Calculations on the reaction Ru(tmm)(CO)3 → Ru(tmm)(CO)2* + CO* (Ru(tmm)(CO)3 = tricarbonyl(trimethylenemethane)ruthenium) at a full inhibitor layer of (dimethylamino)dimethyl(octyl)silane (bound by SiMe2(nOct)(NMe2) → SiC12H28N* + ½ H2; 1.3 per nm²), less one molecule per cell, on clean Cu(111) surface (A = 1.48 nm² per cell) with r2SCAN+rVV10 (remark: not checked against measurements) yield a saddle-point energy relative to the isolated reactants of -0.87 eV, an activation barrier from the adsorbed state of 0.37 eV, a change in transition-state energy due to the inhibitor (inhibited − uninhibited, most favorable site on each) of -0.25 eV and an adsorbed-product state energy with respect to the isolated reactants of -1.62 eV.

Calculations on the reaction Mo(cht)(CO)3 → C10H7MoO3* + H* (by C-H scission, on the surface's metal atoms; Mo(cht)(CO)3 = tricarbonyl(cycloheptatriene)molybdenum) at a full inhibitor layer of acetylacetone (enol) (bound by Hacac → C5H7O2* + ½ H2; 3.4 per nm²) on clean (100) surface of TiN (A = 1.78 nm² per cell) with r2SCAN+rVV10 (remark: not checked against measurements; from a constrained structure, not a true saddle) yield a saddle-point energy relative to the isolated reactants of 4.30 eV and a change in transition-state energy due to the inhibitor (inhibited − uninhibited, most favorable site on each) of 5.02 eV.

Calculations on the reaction Si(OH)(OtBu)3 → Si(OH)(OtBu)2* + OtBu* (Si(OH)(OtBu)3 = tris(tert-butoxy)(hydroxy)silane) at a full inhibitor layer of (dimethylamino)trimethylsilane (bound by SiMe3(NMe2) → SiC5H14N* + ½ H2; 2.0 per nm²) on clean W(110) surface (A = 1.48 nm² per cell) with rev-vdW-DF2//r2SCAN+rVV10 (remark: not checked against measurements; from a constrained structure, not a true saddle; the inhibitors move aside, over an unknown barrier) yield a saddle-point energy relative to the isolated reactants of 6.12 eV, an activation barrier from the adsorbed state of 6.90 eV and a change in transition-state energy due to the inhibitor (inhibited − uninhibited, most favorable site on each) of 7.61 eV.

With HSE06-D3(BJ)//r2SCAN+rVV10, we obtain for the reaction [C6H6N]* + Hf(OiPr)4 → OiPr* + [C6H6N]Hf(OiPr)3 (Hf(OiPr)4 = tetraisopropoxohafnium) at a full inhibitor layer of aniline (bound by aniline + OH* → C6H6N* + H2O; 4.2 per nm²) on amorphous HfO₂ with 6.7 OH per 100 Å² of surface (A = 1.19 nm² per cell) (remark: not checked against measurements; from a constrained structure, not a true saddle; one patch of a glass that a learned potential made) a saddle-point energy relative to the isolated reactants of 0.82 eV.

Calculations on the reaction O-H* + MoO2Cl2 → O-MoO2Cl* + HCl at a full inhibitor layer of (dimethylamino)dimethyl(3,3,3-trifluoropropyl)silane (bound by SiMe2(C2H4CF3)(NMe2) + H* → SiC5H10F3* + C2H7N; 2.1 per nm²), less one molecule per cell, on amorphous SiO₂ with 4.1 OH per 100 Å² of surface (A = 1.45 nm² per cell) with ωB97M-V//r2SCAN+rVV10 (remark: not checked against measurements; one patch of a glass that a learned potential made; the slab has a lower form) yield a saddle-point energy relative to the isolated reactants of 0.16 eV, an activation barrier from the adsorbed state of 0.95 eV, an adsorbed-product state energy with respect to the isolated reactants of -0.21 eV and a reaction energy between isolated reactants and isolated products of -0.18 eV.

With r2SCAN+rVV10, we obtain for the reaction [C7H18NSi]* + Ru(EtCp)2 → EtCp* + [C7H18NSi]Ru(EtCp)* (Ru(EtCp)2 = bis(ethylcyclopentadienyl)ruthenium) at a full inhibitor layer of (diethylamino)trimethylsilane (bound by SiMe3(NEt2) → SiC7H18N* + ½ H2; 1.9 per nm²) on bare Ru(0001) (1.57 nm² cell) (remark: not checked against measurements; from a constrained structure, not a true saddle) a saddle-point energy relative to the isolated reactants of 4.38 eV and an activation barrier from the adsorbed state of 5.04 eV.